oxygen vacancy near the interface of germanium (001) with HfO2, 3.4 Å inside amorphous HfO2 from interface 1 between HfO2 and the upper (001) surface of Ge, 3-fold Hf-coordinated site
functional: TASK
remark: one site in one model; shallow levels aren't counted; includes a wider rearrangement of the stack; the defect moves or rebonds away from this site; a lower structure may be missing
q(EF = E_VBM), Ge: 2 e
stable charge state with the Fermi level at the conduction band minimum of Ge: 0.00 e